Calculated properties

Crystal  Space group  Method  Volume [Å³ per atom]
SrK2S2  P-3m1  r2SCAN+rVV10  29.8